Calculated properties

compound	space group	theory	calculated band gap [eV]
orthorhombic VCrPt$_{14}$	Imm2	r²SCAN	0.0